First-principles data

Sr₄RuO₆ (space group R3̄c), T = 300 K | r2SCAN | lattice thermal conductivity within one 100 nm grain (a): 2.9 W/(m K) | lattice thermal conductivity within one 100 nm grain (b): 2.9 W/(m K) | lattice thermal conductivity within one 100 nm grain (c): 3.8 W/(m K)
K₄MgBr₆ (space group R3̄c), T = 300 K | r2SCAN+rVV10 | median free path (heat carriers): 8.9 nm | median speed (heat carriers): 1.7 km/s | median lifetime (heat carriers): 4.3 ps
Ta₃W (space group Immm) | r2SCAN | mean phonon frequency (Ta): 135 cm-1 | mean phonon frequency (W): 144 cm-1
Li2AlO(BO3) (space group P21/c) | r2SCAN | vibrational free energy (50 K): 99 meV/atom | vibrational free energy (100 K): 98 meV/atom | vibrational free energy (200 K): 93 meV/atom | vibrational free energy (298 K): 82 meV/atom | vibrational free energy (600 K): 20 meV/atom | vibrational free energy (1000 K): -114 meV/atom
DyAgSn (space group P6₃mc) | r2SCAN | rms displacement along one axis at 298 K (Dy): 0.084 Å | rms displacement along one axis at 298 K (Ag): 0.100 Å | rms displacement along one axis at 298 K (Sn): 0.082 Å
Ba₂Pd(PO₄)₂ (space group C2/m), T = 600 K | r2SCAN | cubic forces at classical thermal displacements percent of harmonic: 20 | four phonon percent of heat carrying phonons scattering: 19 | tunnelling percent of conductivity: 14
TiS₂ (space group R3̄m), hole carriers | HSE06 + spin-orbit coupling | Seebeck coefficient at 300 K (doping 1e+18 per cm³): 426 μV/K | Seebeck coefficient at 300 K (doping 1e+19 per cm³): 240 μV/K | Seebeck coefficient at 300 K (doping 1e+20 per cm³): 108 μV/K | Seebeck coefficient at 300 K (doping 1e+21 per cm³): 24 μV/K
Na₃NiH₅ (space group Cmcm) | r2SCAN | energy above hull: 9 meV/atom | cohesive energy: 2.42 eV/atom | density: 2.29 g/cm³